PET-MAD-S 1.6 (machine-learned potential) predicts that the point defect Ti<sub>Mo</sub> (site 1 of 5) in TaWMo<sub>5</sub> intermetallic [I4mm, #107] (1 in 25) has an energy of substitution of -0.06 eV.

r²SCAN+SOC gives the point defect N<sub>B</sub> in AlB2-type MoB<sub>2</sub> (1 in 16) an energy of substitution of 2.04 eV.

OFR2 gives the point defect Zn<sub>Ta</sub> in alpha-Ta<sub>2</sub>C (1 in 18) (remark: doubtful: it includes the strain energy of another functional's geometry) an energy of substitution of 2.97 eV.

LDA predicts that the point defect Mo<sub>Ta</sub> in tantalum tungsten germanide TaWGe [P31m, #157] (1 in 9) (remark: doubtful: it includes the strain energy of another functional's geometry) has an energy of substitution of 0.81 eV.

AM05 predicts that the point defect Mn<sub>Ru</sub> in Mg<sub>2</sub>RuGa intermetallic [P6<sub>3</sub>/mmc, #194] (1 in 8) (remark: doubtful: it includes the strain energy of another functional's geometry) has an energy of substitution of 1.27 eV.

r²SCAN+SOC predicts that the point defect Cd<sub>Au</sub> in Au<sub>2</sub>ZnGa<sub>2</sub> intermetallic [P6<sub>3</sub>/mmc, #194] (1 in 12) has an energy of substitution of 0.92 eV.

PBEsol gives S substituting for O in a sheet of NiO2 (1 in 24) an energy of substitution of 1.05 eV.

HSE06 gives the point defect Cs<sub>Rb</sub> in rubidium nickel fluoride Rb<sub>2</sub>NiF<sub>5</sub> [P4/mmm, #123] (1 in 8) (remark: doubtful: it includes the strain energy of another functional's geometry) an energy of substitution of 0.06 eV.

vdW-DF3-opt1 predicts that I substituting for Te (next to 3 Sb) in BiSb2Te3 [P-3m1] (1 in 18) (remark: doubtful) has an energy of substitution of 0.05 eV.

r2SCAN gives Pd substituting for Nb in WC-type NbN [P-6m2] (1 in 18) an energy of substitution of 4.19 eV.

SevenNet-l3i5 (machine-learned potential) gives Ga substituting for In (site 4 of 4) in In4AlAsSb4 [P1] (1 in 12) an energy of substitution of -0.10 eV.

r²SCAN+SOC gives Sb substituting for Ge (site 4 of 6) in Ge3Si [P21/m] (1 in 24) an energy of substitution of 0.96 eV.

MACE-MPA-0 (machine-learned potential) predicts that the point defect Ni<sub>Au</sub> (next to 4 Au and 8 Pd) in TiPd<sub>4</sub>Au<sub>3</sub> intermetallic [C2/m, #12] (1 in 12) has an energy of substitution of 0.59 eV.

r²SCAN+SOC gives the point defect Ag<sub>Zn</sub> in AuCu<sub>4</sub>Zn<sub>4</sub> intermetallic [I4/mmm, #139] (1 in 12) (remark: doubtful: it includes the strain energy of another functional's geometry) an energy of substitution of 0.42 eV.

rVV10 gives the point defect Ga<sub>S</sub> (site 3 of 8) in AsS<sub>2</sub> [P2<sub>1</sub>, #4] (1 in 16) an energy of substitution of 0.72 eV.

r²SCAN-L predicts that the point defect Cd<sub>Ga</sub> in ZrAuGa<sub>2</sub> intermetallic [P4/mmm, #123] (1 in 16) (remark: doubtful: it includes the strain energy of another functional's geometry) has an energy of substitution of 0.52 eV.

PET-OMat-S+D3(BJ) (machine-learned potential) predicts that the point defect Zn<sub>Cr</sub> in rubidium sodium chromium chloride Rb<sub>2</sub>NaCrCl<sub>6</sub> [Fm-3m, #225] (1 in 4) (remark: doubtful) has an energy of substitution of 1.28 eV.

HSE06 predicts that Si substituting for As (site 2 of 2) in Al5As4Sb [Cm] (1 in 12) (remark: doubtful: it includes the strain energy of another functional's geometry) has an energy of substitution of 2.55 eV.

MACE-MPA-0+D3(BJ) (machine-learned potential) predicts that the point defect Sc<sub>As</sub> (6-fold site) in As<sub>2</sub>Se<sub>3</sub> [C2/m, #12] (1 in 12) has an energy of substitution of -3.89 eV.

HSE06 gives the point defect Te<sub>P</sub> (site 6 of 6) in indium gallium phosphide InGa<sub>2</sub>P<sub>3</sub> [Pm, #6] (1 in 12) (remark: doubtful: it includes the strain energy of another functional's geometry) an energy of substitution of 1.53 eV.

r²SCAN+D3(BJ) gives the point defect Bi<sub>Hf</sub> (site 1 of 2) in hafnium zirconium tantalum sulfide Hf<sub>2</sub>ZrTaS<sub>8</sub> [P2/m, #10] (1 in 4) an energy of substitution of 5.45 eV.

r²SCAN+rVV10 gives the point defect Cl<sub>O</sub> in strontium cobalt niobium oxide Sr<sub>2</sub>CoNbO<sub>6</sub> [Fm-3m, #225] (1 in 24) (remark: doubtful: it includes the strain energy of another functional's geometry) an energy of substitution of 4.03 eV.

WC predicts that Hf substituting for Zr (11-fold site) in Zr6AuBi2 [P31m] (1 in 18) (remark: doubtful: it includes the strain energy of another functional's geometry) has an energy of substitution of 0.39 eV.

LDA gives the point defect Fe<sub>Ni</sub> in MoNiAl<sub>10</sub> intermetallic [R-3, #148] (1 in 4) (remark: doubtful: it includes the strain energy of another functional's geometry) an energy of substitution of -0.48 eV.

PBEsol predicts that the point defect Ge<sub>Al</sub> in TiCu<sub>2</sub>Al intermetallic [Fm-3m, #225] (1 in 8) has an energy of substitution of 0.69 eV.

PBEsol predicts that Bi substituting for Sn (site 2 of 4) in Sn4GeSi7 [P1] (1 in 12) has an energy of substitution of 0.76 eV.

HSE06 gives the point defect Os<sub>Ru</sub> in La<sub>3</sub>Ru intermetallic [Pnma, #62] (1 in 8) (remark: doubtful: the cell isn't fully relaxed) an energy of substitution of 0.55 eV.

r²SCAN-L predicts that the point defect Si<sub>Al</sub> (site 2 of 3) in La<sub>2</sub>PtPd<sub>3</sub>Al<sub>4</sub> intermetallic [P-4m2, #115] (1 in 16) (remark: doubtful: it includes the strain energy of another functional's geometry) has an energy of substitution of 0.06 eV.

r2SCAN gives the point defect Hg<sub>Ag</sub> in lithium silver aluminum selenide LiAgAl<sub>2</sub>Se<sub>4</sub> [I-42m, #121] (1 in 5) (remark: doubtful: a missing or small moment may come from starting with too little spin, or none) an energy of substitution of 1.49 eV.

PET-OMat-S (machine-learned potential) gives the point defect Cr<sub>Mn</sub> in niobium manganese sulfide Nb<sub>3</sub>MnS<sub>6</sub> [P6<sub>3</sub>22, #182] (1 in 4) an energy of substitution of -0.06 eV.

PBEsol gives the point defect Ge<sub>Al</sub> in iron aluminum boride FeAl<sub>2</sub>B<sub>2</sub> [P4/mbm, #127] (1 in 16) an energy of substitution of 1.76 eV.

r2SCAN predicts that the point defect Ag<sub>Sr</sub> in strontium aluminum oxide SrAl<sub>4</sub>O<sub>7</sub> [C2/c, #15] (1 in 4) has an energy of substitution of 8.06 eV.